Compound  Symmetry  Theory  Density [g/cm³]  Energy above competing phases [meV/atom]  Cohesive energy [eV/atom]
OsCrLaKO₆  #216  DFT-r2SCAN  7.27  48  5.63